Computed values

crystal  symmetry  theory  DOS effective mass md* of the conduction band [m0]  conduction band effective density of states Nc at 300 K [per cm³]  spacing of the two lowest CBs [eV]  hole effective mass mp* [m0]  hole density-of-states effective mass [m0]  effective density of states for holes at T = 300 K [per cm³]
AgSbSiO₅  #52  r2SCAN  0.39  6.1e+18  1.08  15  19  2.1e+21
Rb4Au2SbP  Amm2  r2SCAN+rVV10  0.44  7.4e+18  0.45  1.9  1.8  5.8e+19
Pb₂In₂Si₂O₉  #33  r2SCAN  0.90  2.2e+19  0.02  8.2  9.6  7.5e+20
Rb2Na2CdP2  R-3m  r2SCAN+rVV10  0.27  3.6e+18  2.09  2.4  10  8e+20